crystal  symmetry  case  functional  remark  lattice thermal conductivity along the b axis at 300 K from the Boltzmann transport equation with a machine-learning potential [W/(m K)]  κ_L,c(300 K) from MLIP + phonon BTE [W/(m K)]
Ni3NaO6  Cmcm, no. 63  temperature: 300  Boltzmann equation in PET-OMat, on a structure that the potential relaxed and DFT didn't  without scattering by spins  9.64  0.96